DFT results

ZnAl2O4 spinel (#227), under uniaxial strain of -2.25% in the [110] direction, other dimensions fixed | rigid-ion Morse (force field) | lowest optical phonon at the zone centre (negative if imaginary): 194.8 cm⁻¹
MgHgSn2As3P (P1), +2.25% biaxial strain in the (001) plane, other dimensions held | PBEsol | lowest optical phonon at the zone centre (negative if imaginary): 40.63 cm⁻¹